DFT results

Compound  Space group  System  Theory  Remark  Result
BaPdRuGe$_{2}$  I$\bar{4}$m2  with the lattice vectors of CaPdRuGe$_{2}$  GGA-PBEsol  -  DOS near E$_{F}$ (about ±0.2 eV) 0.496 states/eV per atom
YScGe  I4/mmm  on the lattice of YNbGe  BEEF-vdW  -  DOS near E$_{F}$ (about ±0.2 eV) 1.354 states/eV per atom
AgLaPt$_{2}$Al$_{2}$  P$\bar{3}$m1  with the lattice vectors of MgLaPt$_{2}$Al$_{2}$  GGA-PBEsol  -  DOS near E$_{F}$ (about ±0.2 eV) 0.535 states/eV per atom
PdCuIn$_{2}$  P$\bar{6}$m2  -  HSE  -  DOS near E$_{F}$ (about ±0.2 eV) 0.349 states/eV per atom
CaRuPb$_{2}$O$_{6}$  R$\bar{3}$  uniaxial strain ∥ [1$\bar{1}$00]: +3%  r²SCAN  -  DOS near E$_{F}$ (about ±0.2 eV) 0.206 states/eV per atom; spin polarisation near the Fermi level 98.33 %; highest spin magnetic moment among all atomic sites 1.329 μB; strain energy 3.984 meV/atom; σ$_{uniaxial}$ (tensile > 0) 3.014 GPa
SnAu  R$\bar{3}$m  -  HSE12  doubtful: it relaxed to a cell whose proportions differ from the given one's by over 8%  DOS near E$_{F}$ (about ±0.2 eV) 0.330 states/eV per atom; average electron speed at the Fermi level 15.26 10⁵ m/s; structural energy difference relative to the P63/mmc form 75.69 meV/atom
PbAs  P63/mmc  -  r2SCAN+rVV10  -  DOS near E$_{F}$ (about ±0.2 eV) 0.403 states/eV per atom; average electron speed at the Fermi level 7.028 10⁵ m/s; structural energy difference relative to the C2/m form 46.54 meV/atom
Lu$_{4}$AsTe$_{3}$  Cmmm  with the lattice vectors of Sc$_{4}$AsTe$_{3}$  r²SCAN  -  DOS near E$_{F}$ (about ±0.2 eV) 0.337 states/eV per atom
VSe  P6$_{3}$/mmc  (0001) in-plane biaxial strain of +2%  r²SCAN  not the ground state; doubtful: the average over energy may be far from the value at the Fermi level itself, and can even change the other way  DOS near E$_{F}$ (about ±0.2 eV) 0.095 states/eV per atom
Fe$_{5}$Co$_{2}$Pt$_{2}$Ni  P4mm  (100) in-plane biaxial strain of +2.4%  BEEF-vdW  -  DOS near E$_{F}$ (about ±0.2 eV) 0.814 states/eV per atom; spin polarisation near the Fermi level -59.64 %; highest spin magnetic moment among all atomic sites 2.918 μB
Ag$_{2}$CoSnS$_{4}$  I$\bar{4}$2m  -  PBEsol+SOC  -  DOS near E$_{F}$ (about ±0.2 eV) 0.357 states/eV per atom; highest spin magnetic moment among all atomic sites 2.141 μB; maximum on-site orbital magnetic moment (absolute value) 0.187 μB
Ru$_{3}$Ir$_{2}$NiAl$_{2}$  P4/mmm  -  r²SCAN  -  DOS near E$_{F}$ (about ±0.2 eV) 0.660 states/eV per atom
CeCo2Ga2  I4/mmm  -  r²SCAN  -  DOS near E$_{F}$ (about ±0.2 eV) 1.053 states/eV per atom; spin polarisation near the Fermi level 49.24 %; highest spin magnetic moment among all atomic sites 0.573 μB
Nb3Mn  P4/nmm  -  HSE  not the ground state  DOS near E$_{F}$ (about ±0.2 eV) 0.875 states/eV per atom; spin polarisation near the Fermi level -9.07 %; highest spin magnetic moment among all atomic sites 4.138 μB
C54 TiSi2  Fddd  +2.25% shear strain between [100] and [001]  GGA-PBEsol  -  DOS near E$_{F}$ (about ±0.2 eV) 0.367 states/eV per atom; strain energy 2.614 meV/atom; σ$_{shear}$ 2.623 GPa
Cu2Ni3Sn2  C2/m  -  SCAN  -  DOS near E$_{F}$ (about ±0.2 eV) 0.559 states/eV per atom